Simulation summary

Within PBEsol, delafossite LuAgO2 (+0.5% [11-20] uniaxial strain) is found to have a lowest ω_opt(Γ) (< 0 if imaginary) of 77.94 cm⁻¹, a relative permittivity ε_r (electronic contribution, averaged over directions) of 5.367 and a long-wavelength index of refraction (isotropic average) of 2.317.